DFT results

Within a search for hops corrected in HSE06 (with a learned potential, which alone relaxed some or all structures), ZnMnTeO6 (P-31c) (remark: here with no correction for the supercell's size) is found to have a migration barrier for O by vacancies along the easiest path, by HSE06 of 1.75 eV.
The point defect Bᵢ in Ti₂Sc₂N₃ (C2/m) was studied in r2SCAN meta-GGA, where its binding energy of one added B atom equals 0.07 eV, its volume that one added B atom takes up equals 2.9 Å³ and its change of the cell's net moment with one B atom added equals 0.00 μB.
Pd5AuIn3 (P63/mcm) was studied in DFT-LDA, where its formation energy equals -0.5 eV per atom.
Y2PtS (Cmcm) was studied in r2SCAN meta-GGA, where its volume equals 22 Å³ per atom.
ZnBeGe2N4 (I-4) was studied in the study of doping limits (r2SCAN, against HSE06's band edges), where its n-type doping limit below the conduction-band bottom equals 0.71 eV, its p-type doping limit above the valence-band top equals 1.41 eV and its higher doping limit equals 1.41 eV.
the (100) gamma-titanium aluminide surface was studied in r2SCAN+rVV10, where its surface energy equals 2.3 J/m².
Ruddlesden-Popper barium orthostannate was studied in evGW0 from r2SCAN, where its least direct gap by evGW0 equals 5.40 eV.
The neutral point defect Vac(N) in Ti₆ZnN₄ (Cmcm) was studied in r2SCAN meta-GGA, where its change of the net moment by a vacancy equals 0.00 μB.
Within r2SCAN meta-GGA, CuZr₄N₂ (Cmcm) is found to have a formation energy of -1.2 eV per atom.
Tl₅Mg₇ (Cmmm) was studied in r2SCAN+rVV10, where its bulk modulus equals 41 GPa.
titanium silicocarbide (P6₃/mmc) was studied in r2SCAN meta-GGA, where its surface energy of the lowest termination of the easiest face at the C-rich limit equals 2.07 J/m² and its work function of the lowest termination of the easiest face at the C-rich limit equals 4.01 eV.
Within r2SCAN meta-GGA, the (311) PtMo₂₄W₇ surface (Fm3̄m) is found to have a surface energy of 3.3 J/m².